Ba5Nb4O15 [P-3m1], Ru substituting for Nb (6-fold site), 1 in 4 | r²SCAN | M_tot per cell: 3 μ_B
cubic Cs2KRhCl6 [Fm-3m], neutral Cs vacancy, 40-atom simulation cell | LDA | M_tot per cell: 0.999 μ_B | maximum site-projected spin moment: 0.162 μ_B
BaAl2S2Se2 [Cccm], As substituting for S, 1 in 8 | r²SCAN | M_tot per cell: 1 μ_B | maximum site-projected spin moment: 0.395 μ_B
hexagonal La3CrAlS7 [P6_3], neutral La vacancy, 24-atom simulation cell | r²SCAN | M_tot per cell: 5 μ_B | maximum site-projected spin moment: 2.797 μ_B
orthorhombic Ga3AlAs2Sb2 [Cmm2], neutral Al-on-As antisite, 32-atom simulation cell | r2SCAN+D3(BJ)-ATM (remark: doubtful) | M_tot per cell: 0.296 μ_B | maximum site-projected spin moment: 0.043 μ_B
monoclinic Ni2Mn3O8 [C2/m], Fe at the Ni position, 1-in-8 replacement | GGA-PBEsol (remark: doubtful: the moment doesn't fit the electron count, so bands are partly filled on this k-mesh) | M_tot per cell: 17.78 μ_B | maximum site-projected spin moment: 3.304 μ_B
monoclinic SrY2F8 [C2], S at the F position (site 3 of 4), 1-in-24 replacement | r2SCAN+D3(BJ) | M_tot per cell: 1 μ_B | maximum site-projected spin moment: 0.675 μ_B
Ruddlesden-Popper K3Ni2F7, Se at the F position (site 3 of 3), 1-in-14 replacement | GGA-PBEsol (remark: not the ground state) | M_tot per cell: 7 μ_B | maximum site-projected spin moment: 1.655 μ_B
zinc blende ZnS, Nb at the Zn position, 1-in-16 replacement | r²SCAN | M_tot per cell: 1.072 μ_B | maximum site-projected spin moment: 0.784 μ_B
As2S2Se, Zn at the As position (site 2 of 2) in a sheet, 1-in-8 replacement | WC | M_tot per cell: 0.999 μ_B | maximum site-projected spin moment: 0.160 μ_B
Ni3AuC [Pm-3m], Ga substituting for Au, 1 in 8 | MS-PBEl (remark: doubtful) | M_tot per cell: 2.968 μ_B
antiperovskite Ti3InN, Y at the Ti position, 1-in-24 replacement | r2SCAN+D3(BJ)-ATM (remark: doubtful: the moment doesn't fit the electron count, so bands are partly filled on this k-mesh) | M_tot per cell: 3.3 μ_B | maximum site-projected spin moment: 0.325 μ_B